formula & symmetry & system & measured & theory & remark & result \\
\hline
ordered Na0.5Li0.5Se & P63/mmc & - & - & r2SCAN & - & cell volume per atom 22.3 Å³ per atom \\
hcp cadmium metal & - & - & - & r2SCAN & without LO-TO splitting & highest-frequency Γ mode without LO–TO splitting 87 cm^-1 \\
ordered Sn0.5Ge0.5O2 & Pnc2 & - & - & LAK & doubtful & hole effective mass (harmonic mean over directions) 2.372 m₀ \\
ordered Sc0.5In0.5N & Pm & - & - & LDA & doubtful: it includes the strain energy of another functional's geometry & enthalpy of formation -1.14 eV per atom \\
FeMn intermetallic & Pm-3m & - & - & r2SCAN+rVV10 & - & calculated energy gap 0.00 eV \\
PdPtSe2S2 & P-1 & uniaxial [001] strain of -3% & - & LDA & - & calculated energy gap 0.00 eV \\
tritungsten carbide (W3C) & Pnma & - & - & LAK & doubtful: it includes the strain energy of another functional's geometry & enthalpy of formation 0.23 eV per atom \\
TaTiCN & R3m & under an applied pressure of 2 GPa & - & SevenNet-l3i5 (machine-learned potential) & - & cell volume per atom 10.5 Å³ per atom \\
In3PAsSb & P3m1 & - & - & PBEsol & doubtful: it includes the strain energy of another functional's geometry & enthalpy of formation -0.12 eV per atom \\
ordered Cd0.5Hg0.5S & P3m1 & (10-10) in-plane biaxial strain of -2.4% & - & PET-OMAD-S (machine-learned potential) & - & lowest zone-center optical phonon frequency (negative if imaginary) 26.62 cm^-1 \\
Li16Sb2N8O & R-3 & - & - & PBEsol & - & enthalpy of formation -0.73 eV per atom \\
rhodium lead telluride (Rh3Pb2Te2) & R-3m & - & - & r2SCAN & - & ρ_calc 10.52 g/cm³; average nearest-neighbor distance 2.698 Å; length of lattice vector a 5.839 Å; cell length c 15.69 Å; average Te-site bond length (3 nearest neighbors) 2.571 Å \\
CoAg intermetallic & R-3m & uniaxial [0001] strain of +0.75% & - & MACE-MPA-0 (machine-learned potential) & - & cell volume per atom 14.7 Å³ per atom \\
cesium copper cobalt fluoride (CsCuCoF5) & C2/c & - & - & PBE+U & - & largest atomic spin magnetic moment 2.780 μ_B \\
gallium(III) phosphide (GaP) & R-3m & under an applied pressure of 8 GPa & GaP (zincblende, F-43m) at ambient pressure: electron mass = 0.35 m_e (X minimum) & PBEsol & - & effective mass of electrons 0.26 m₀ \\
3C-SiC & F-43m & - & - & PBE & - & relative total energy (R3m phase taken as zero) 0.43 meV atom⁻¹ \\